Calculated properties

According to WC, In3AlP4 (P-43m) (+2.4% biaxial strain parallel to (001)) has an electron band mass of 0.09 m0.